Computed values

Q: What does DD-r²SCAN + one-dimensional multiphonon theory with HSE06 coupling give for C on the Al site in sapphire (Al2O3) (spin magnetic moments of 2 and 1 μB in charge states +3 and +2, respectively) (remark: the repulsion is overstated; such values missed their lab check badly, and real capture can be far faster)?
A: The direct non-radiative multiphonon capture cross-section for holes at 300 K, defect initially in charge state +2 is 2.2e-20 cm².

Task: estimate the r²SCAN+rVV10//rev-vdW-DF2 result for the reaction H2* → 2 H* on Si-terminated CoSi2(111) precovered with 9.9 Cl per nm² (1.12 nm² cell) (remark: the same calculation in rev-vdW-DF2 missed its lab check on clean surfaces' barriers; the layer has a lower arrangement that the search missed; the barrier may be too high, as the path starts above the reactants' lowest state; the surface itself rearranges; counts from the reactant's rearranged layer; the top may be too high, as its layer is in a higher form than the reactant's; may include a further rebuilding of the surface; DFT didn't follow the whole path).
Answer: apparent activation barrier, referenced to the gas-phase reactant 1.58 eV

Task: estimate the r²SCAN result for Bi diffusion by exchange with a vacancy in nickel silicide Ni3Si [Pm-3m] (from substitutional Bi on the Ni sublattice plus an Ni vacancy, the most stable pair having Bi on an Si site).
Answer: Q_Bader(Bi), lowest-energy state 0.44 e, local magnetic moment on Bi in the most stable configuration 0 μB, defect-induced volume change upon relaxation, lowest-energy state 10.9 Å3 and shortest Bi-Ni distance in the lowest-energy state 2.51 Å

Task: estimate the r²SCAN+rVV10 result for tetragonal (P42/nmc) Hf0.5Zr0.5O2 with Pr on 6.25% of the cation sites and compensating vacancies on 1.56% of the O sites (stress-free, one quasi-random Hf15Zr15Pr2O63 cell) (remark: the tetragonal cell is distorted, and is tetragonal only on average).
Answer: O effective coordination number 3.3 and d_mean(O), bond length 2.151 Å